[r²SCAN] rhombohedral Li₇N₂F (#166): formation energy from the elements = -0.9 eV atom⁻¹
[r²SCAN] WNiIr2 (Pmma): theoretical density = 19.16 g/cm^3, energy of cohesion = 6.97 eV atom⁻¹, total DOS at the Fermi energy = 0.46 per eV per atom
[r²SCAN+rVV10] orthorhombic Cs₂OsO₄F₂ (#44): magnetic moment per atom = 0.0 Bohr magnetons per atom
[HSE06] orthorhombic barium zinc fluoride (BaZnF₄) (#36): bulk modulus calculated with the HSE06 hybrid functional = 61 GPa, modulus of rigidity from HSE06 = 26 GPa, Young's modulus E from the HSE06 hybrid functional = 67 GPa
[r²SCAN] cubic germylsodium (NaGeH₃) (#198): volume per atom = 17 Å^3/atom
[r²SCAN+U] triclinic LiNiFe₂F₈ (#2): theoretical density = 4.04 g/cm^3, energy relative to competing phases = 9 meV atom⁻¹
[r²SCAN] rhombohedral La₂Cu₅Zn₁₂ (#166): magnetic moment per atom = 0.0 Bohr magnetons per atom
[r²SCAN+D4] (AsBr3)2(As4O4S2) (C2): computed band gap = 2.8 eV
[PBE] orthorhombic Cs₂Ni₃Se₄ (#69): magnetic moment per atom = 0.0 Bohr magnetons per atom
[DD-RSH-CAM] SiPN3 (Cc): computed band gap = 7.0 eV
[r²SCAN] cubic rubidium manganese fluoride: volume per atom = 15 Å^3/atom
[r²SCAN+rVV10, from the elastic constants] cubic Cs₂BiIO₆ (#225): polycrystalline longitudinal sound velocity = 5.05 km/s, polycrystalline transverse sound velocity = 2.76 km/s, θD from the elastic constants Cij = 365 K